Calculated properties

orthorhombic GeSi11 (space group Pmm2, orthorhombic), +2% uniaxial strain along [010] | PBEsol (remark: doubtful: the gap is so narrow that the bands may be inverted) | hole conductivity effective mass (directional harmonic mean) 0.211 m_e